First-principles data

SrNi5P2 (space group C2/m) by r2SCAN -> theoretical bandgap 0.00 eV
GaCd2CuTe4 (space group I-42m) by r2SCAN+rVV10 -> theoretical bandgap 0.80 eV
monoclinic CoSb2 (space group P2_1/c) by r2SCAN+rVV10 -> theoretical bandgap 0.00 eV; vs experiment: band gap = 0.17 eV (thermal gap)
Nb2Ti6La5Li3O26 (space group P2) by r2SCANh -> theoretical bandgap 3.41 eV
InCdAsS (space group R3m), start: HSE06 by G₀W₀@HSE06 with spin-orbit coupling -> theoretical bandgap 1.06 eV
Au2GeO3 (space group P212121) by HSE06 -> theoretical bandgap 2.10 eV
ordered Mg0.75Zn0.25O (space group Cm) by HSE06 -> theoretical bandgap 4.32 eV
GaY2As (space group Cmcm) by r2SCAN -> theoretical bandgap 0.00 eV
CsTlCaO3 (space group Cmcm) by DD-r2SCANH with spin-orbit coupling -> theoretical bandgap 4.42 eV
Sn3Ti2O10 (space group Cmm2) by TASK -> theoretical bandgap 2.79 eV
Ba7B4S13 (space group C2/c) by HSE06 -> theoretical bandgap 3.47 eV
CsLiF2 (space group C2/c) by HSE06 -> theoretical bandgap 8.72 eV